Simulation summary

Q: What does G0W0@ωB97X-D3(BJ)//ωB97X-D3(BJ) give for gaseous SnH3I (name: trihydridoiodotin) (remark: not checked against measurements)?
A: The binding energy of occupied level 2, counted from the highest, with levels of like energy grouped is 11.4 eV, the binding energy of occupied level 3, counted from the highest, with levels of like energy grouped is 12.5 eV, the binding energy of occupied level 4, counted from the highest, with levels of like energy grouped is 17.3 eV and the binding energy of occupied level 5, counted from the highest, with levels of like energy grouped is 21.1 eV.

Q: What does G0W0@ωB97X-D3(BJ)//ωB97X-D3(BJ) give for gaseous ZnMe(OPh) (name: methyl(phenoxo)zinc) (remark: not checked against measurements)?
A: The binding energy of occupied level 2, counted from the highest, with levels of like energy grouped is 9.0 eV, the binding energy of occupied level 3, counted from the highest, with levels of like energy grouped is 10.5 eV, the binding energy of occupied level 4, counted from the highest, with levels of like energy grouped is 11.4 eV, the binding energy of occupied level 5, counted from the highest, with levels of like energy grouped is 12.4 eV, the binding energy of occupied level 6, counted from the highest, with levels of like energy grouped is 13.6 eV and the binding energy of occupied level 7, counted from the highest, with levels of like energy grouped is 13.8 eV.

Task: estimate the G0W0@ωB97X-D3(BJ)//ωB97X-D3(BJ) result for gaseous InF2(NH2) (name: amidodifluoroindium) (remark: not checked against measurements).
Answer: binding energy of occupied level 2, counted from the highest, with levels of like energy grouped 13.3 eV, binding energy of occupied level 3, counted from the highest, with levels of like energy grouped 13.7 eV, binding energy of occupied level 4, counted from the highest, with levels of like energy grouped 14.1 eV, binding energy of occupied level 5, counted from the highest, with levels of like energy grouped 14.4 eV, binding energy of occupied level 6, counted from the highest, with levels of like energy grouped 16.0 eV and binding energy of occupied level 7, counted from the highest, with levels of like energy grouped 17.2 eV